Calculations on rhombohedral BaSr2La4O9 (R3) with WC (remark: doubtful: it includes the strain energy of another functional's geometry) yield a formation enthalpy of -3.22 eV/atom. Calculations on tetragonal Hf2ZrTiPd4Ge8 (I4mm) with r2SCAN yield a DOS within ~0.4 eV of EF of 0.531 states/eV per atom and a ΔH_mix relative to HfTiPd2Ge4 (P4mm) and HfZrPd2Ge4 (P4mm) of 6.113 meV per atom. With r2SCAN, we obtain for a neutral Y-on-Sb antisite in tetragonal YPd4Sb2 (P42/mnm) (28-atom cell) a DOS within ~0.4 eV of EF of 0.446 states/eV per atom. With AM05, we obtain for orthorhombic VMoGe4 (Cmme) a DOS within ~0.4 eV of EF of 0.376 states/eV per atom.